DFT results

Calculations on TaV3Ru6 (space group P21/m, #11) with r2SCAN yield a formation energy of -0.3 eV per atom.
With r2SCAN, we obtain for Sr5Al3F19 (space group I4/m, #87) a formation energy of -4.1 eV per atom.
Calculations on GdHTe (space group P-6m2, #187) with r2SCAN yield a formation energy of -1.3 eV per atom.
Calculations on La2Pd3Al5 (space group Ibam, #72) with r2SCAN yield a formation energy of -0.8 eV per atom.
Calculations on Y2Pd3Ag4 (space group C2/m, #12) with r2SCAN yield a formation energy of -0.5 eV per atom.
Calculations on Y2Sc2CBi2 (space group I4/mmm, #139) with r2SCAN yield a formation energy of -0.9 eV per atom.
Calculations on Au2NbGa (space group P4/mmm, #123) with r2SCAN yield a formation energy of -0.1 eV per atom.
With r2SCAN+U, we obtain for CuMn3O8 (space group R-3m, #166) a formation energy of -1.3 eV per atom.
With r2SCAN+rVV10, we obtain for SmGaSb2 (space group C2221, #20) a formation energy of -0.8 eV per atom.
With r2SCAN, we obtain for Sc6PdBi2 (space group P-62m, #189) a formation energy of -0.6 eV per atom.
Calculations on C22H10O4 (space group P-1, #2) with r2SCAN+rVV10 yield a formation energy of -0.1 eV per atom.
Calculations on La6Sb5Te (space group C2/m, #12) with r2SCAN+rVV10 yield a formation energy of -1.6 eV per atom.